Computed values

| Compound | Symmetry | System | Functional | Remark | Result |
|---|---|---|---|---|---|
| Mg2V2O7 | P-1 | Mo on V's site, site 2i at 0.46 0.15 0.36 | DD-RSH-CAM | further charges may be stable | (0/+) thermodynamic transition level above the valence band edge 2.89 eV; (0/+) thermodynamic transition level below the conduction band edge 3.65 eV |
| ScWO4 | Cmmm | (131) surface, ending in O over O and ScW | r2SCAN+U | - | outward relaxation of surface O atoms relative to the slab center 0.17 Å |
| ordered Mg0.8Cd0.2S | I-4m2 | sulfur on the cadmium site | DFT-HSE06 | - | (+/2+) thermodynamic transition level above the valence band edge 0.35 eV; (+/2+) thermodynamic transition level below the conduction band edge 3.39 eV; (0/+) thermodynamic transition level above the valence band edge 1.08 eV; (0/+) thermodynamic transition level below the conduction band edge 2.66 eV; (−/0) thermodynamic transition level above the valence band edge 2.30 eV; (−/0) thermodynamic transition level below the conduction band edge 1.44 eV |
| HfO2 (hafnium oxide) | Pca2_1 | molybdenum at the hafnium position | r2SCAN with HSE06 band edges | - | (+/2+) thermodynamic transition level above the valence band edge 2.31 eV; (+/2+) thermodynamic transition level below the conduction band edge 3.78 eV; (0/+) thermodynamic transition level above the valence band edge 2.60 eV; (0/+) thermodynamic transition level below the conduction band edge 3.48 eV; (−/0) thermodynamic transition level above the valence band edge 3.89 eV; (−/0) thermodynamic transition level below the conduction band edge 2.19 eV |